Calculated properties

At the hybrid DFT (HSE06) level, the nitrogen dangling bond with two N–Si back bonds near the interface between SiO2 and Si3N4 (within non-crystalline Si3N4, 5.1 Å from interface no. 1) (remark: one site in one model; the glass itself may hold the carrier; this method missed its lab check) shows a defect level (-1/-3) above EV of a-Si3N4 of 3.96 eV.